First-principles data

| formula | system | theory | remark | Cu-O distance in the transition state (breaking bond) [Å] | magnitude of the transition state's imaginary frequency (rigid slab) [cm-1] | net Bader charge on the adsorbate in the transition state [e] | zero-point correction to the forward barrier [eV] |
|---|---|---|---|---|---|---|---|
| surface step Cu(acac)2* → Cu(acac)* + acac* on a θ-CuAl₂(001) slab with Al termination carrying 1.6 preadsorbed CH₃CH(CH₂)CH₃ per nm² | 1.83 nm² cell, acac: acetylacetonate | rev-vdW-DF2 | the surface itself rearranges; counts from the reactant's rearranged layer | 2.29 | 40 | -3.65 | -0.01 |